Calculated properties

formula; space group; method; result
phosphorus triiodide; P63, #173; r²SCAN+rVV10; "lowest optical vibration at Γ 32 cm⁻¹; highest vibration at Γ, with the longitudinal shift 321 cm⁻¹; mean frequency of the polar vibrations 128 cm⁻¹"
AsClSi; Pmn21, #31; r²SCAN+rVV10; "lowest optical vibration at Γ 40 cm⁻¹; highest vibration at Γ, with the longitudinal shift 580 cm⁻¹"
NaGaCl4; I-4; r²SCAN+rVV10; "lowest optical vibration at Γ -40 cm⁻¹; highest vibration at Γ, with the longitudinal shift 395 cm⁻¹"
lithium fluoride; I41md, #109; r²SCAN+rVV10; "lowest optical vibration at Γ 61 cm⁻¹; highest vibration at Γ, with the longitudinal shift 775 cm⁻¹"
lead fluoroiodide; Pnma, #62; r²SCAN+rVV10; "lowest optical vibration at Γ 34 cm⁻¹; highest vibration at Γ, with the longitudinal shift 330 cm⁻¹; mean frequency of the polar vibrations 61 cm⁻¹"
beryllium fluoride; P1, #1; r²SCAN+rVV10; "lowest optical vibration at Γ 34 cm⁻¹; highest vibration at Γ, with the longitudinal shift 984 cm⁻¹"
B2F7Rb; Pc, #7; r²SCAN+rVV10; "lowest optical vibration at Γ 33 cm⁻¹; highest vibration at Γ, with the longitudinal shift 1326 cm⁻¹"
Nb2Pd; Fmmm, #69; PBEsol; "lowest optical vibration at Γ 90 cm⁻¹; highest vibration at Γ, without the longitudinal shift 231 cm⁻¹"
NaPt2S3; R-3m; r²SCAN+rVV10; "lowest optical vibration at Γ 67 cm⁻¹; highest vibration at Γ, with the longitudinal shift 358 cm⁻¹"
CaGeMgO4 olivine; -; r²SCAN+rVV10; "lowest optical vibration at Γ 76 cm⁻¹; highest vibration at Γ, with the longitudinal shift 839 cm⁻¹"
ClLaO5Te2; Amm2, #38; r²SCAN+rVV10; "lowest optical vibration at Γ -24 cm⁻¹; highest vibration at Γ, with the longitudinal shift 759 cm⁻¹"
AuHS; C2/m, #12; r²SCAN+D4; "lowest optical vibration at Γ 58 cm⁻¹; highest vibration at Γ, with the longitudinal shift 2588 cm⁻¹"
CsPt2Se3; R-3m, #166; r²SCAN+rVV10; "lowest optical vibration at Γ 40 cm⁻¹; highest vibration at Γ, with the longitudinal shift 231 cm⁻¹"
HgKScSe3; Cmcm, #63; r²SCAN+rVV10; "lowest optical vibration at Γ 30 cm⁻¹; highest vibration at Γ, with the longitudinal shift 265 cm⁻¹"
titanium nitride fluoride; P4/nmm, #129; r²SCAN+rVV10; "lowest optical vibration at Γ 113 cm⁻¹; highest vibration at Γ, with the longitudinal shift 793 cm⁻¹; mean frequency of the polar vibrations 278 cm⁻¹"
CaLiSb; F-43m, #216; r²SCAN+rVV10; "lowest optical vibration at Γ 188 cm⁻¹; highest vibration at Γ, with the longitudinal shift 268 cm⁻¹"